Simulation summary

| Formula | Symmetry | Method | Bulk modulus K [GPa] | experiment |
|---|---|---|---|---|
| HfNF | P-1 | PET-MAD-S 1.6 (machine-learned potential) | 115 | - |
| AgPtAu | C2/c | PET-OMat-S (machine-learned potential) | 146 | - |
| bcc strontium | - | PBE | 12 | Sr (Fm-3m): bulk modulus 11.7 GPa |
| Li3Mg | Fm-3m | MEAM (force field) | 16 | - |
| ordered Sn0.5Ge0.25Si0.25 | R-3m | PET-OMAD-S (machine-learned potential) | 52 | - |
| HfSn2GeO8 | P2/m | PBEsol | 209 | - |
| zincblende gallium(III) arsenide | - | LDA | 75 | bulk modulus 75.3 GPa (zincblende) |
| NbVN2 | P3m1 | PBEsol | 246 | - |
| Cd6S4TeSe | C222 | Stillinger-Weber (force field) | 56 | - |
| ScIn3O6 | R3 | PBEsol | 171 | - |
| BaSrNb2O6 | P4/mmm | SevenNet-0 (machine-learned potential) | 170 | - |
| SnGeSi2O8 | Pm | PBEsol | 246 | - |
| Ti3CN2 | Cmmm | PET-MAD-S 1.6 (machine-learned potential) | 252 | - |
| KLaC2O6 | Cm | MACE-MPA-0+D3(BJ) (machine-learned potential) | 32 | - |
| In2GaAl2As5 | R3m | MACE-MPA-0 (machine-learned potential) | 62 | - |
| CuAu-ordered In0.5Ga0.5Sb | - | PBE | 40 | - |